| Crystal | Space group | Method | Result |
|---|---|---|---|
| Ga1 Mn1 O6 Te1 | No. 15 | HSE06 | computed band gap 2.20 eV |
| Mn1 Ti5 | No. 123 | r²SCAN | colour CIELAB (L*) 77; colour CIELAB (a*) -1; colour CIELAB (b*) -3; colour CIELAB (C*) 3 |
| Ag1 Fe1 Zn2 | No. 123 | r²SCAN | interband ε2 (0.5 eV) 90; interband ε2 (0.75 eV) 56; interband ε2 (1 eV) 31; interband ε2 (1.25 eV) 23; interband ε2 (1.5 eV) 21; interband ε2 (2 eV) 23 |
| Al1 Ca1 Pd1 | No. 62 | r²SCAN | volume 20.3 Å³ per atom |
| Ba1 Co1 O7 P2 | No. 2 | r²SCAN+U | elastic constant (C45) 5.0 GPa; elastic constant (C46) 2.3 GPa; elastic constant (C56) -3.1 GPa |
| VMnRuPt | Pmmm | r²SCAN | mean interband ε2 from 800 to 2500 nm 36 |
| YMn2Se4 | Cmcm | r²SCAN | site moments (Y) 0.06 μB; site moments (Mn) 4.17 μB |
| Ta3FeRu2 | Cmmm | r²SCAN | states at the Fermi level per eV per atom of its element (Ta 5d) 0.42; states at the Fermi level per eV per atom of its element (Fe 3d) 0.24; states at the Fermi level per eV per atom of its element (Ru 4d) 0.33 |
| As3 La1 S6 | No. 11 | HSE06 | computed least direct gap 1.42 eV; computed band gap with spin-orbit coupling 1.39 eV |
| Ge3 S2 Se1 | No. 11 | r²SCAN+rVV10 | mean Bader basin volume (Ge) 18.3 Å³; mean Bader basin volume (Se) 26.6 Å³; mean Bader basin volume (S) 24.3 Å³ |
| C11H14BrNO3S | No. 2 | r²SCAN+rVV10 | mean electron mass 7.10 electron masses |
| Cl6 Mn2 Zn1 | No. 15 | r²SCAN+U+rVV10 | largest spin moment within a sphere 4.39 μB; best other order less best altermagnet -12 meV per magnetic atom |